Task: estimate the DFT (PBE) result for KBO2 (space group #122).
Answer: E_f -2.02 eV per atom
Experiment gives KBO2 (R-3c) a formation enthalpy of -981.6 kJ/mol (298.15 K).

Q: What does DFT (r2SCAN) give for LiMgN (space group #82)?
A: The E_f is -0.76 eV per atom.

Q: What does r²SCAN+U give for Cu2Ni2MnF10 (space group P21/c)?
A: The E_f is -2.24 eV per atom.

Task: estimate the r²SCAN+rVV10 result for CuAuI2 (space group #72).
Answer: E_f -0.08 eV per atom

Q: What does r²SCAN+rVV10 give for LaTe2 (space group #14)?
A: The E_f is -1.64 eV per atom.

Task: estimate the r²SCAN+rVV10 result for CsRbPb2I6 (space group #225).
Answer: E_f -1.09 eV per atom

Q: What does hybrid DFT (HSE06) give for NaTl2InF6 (space group #225)?
A: The E_f is -2.40 eV per atom.

Task: estimate the DFT (PBE) result for RuBeSi (space group #107).
Answer: E_f -0.57 eV per atom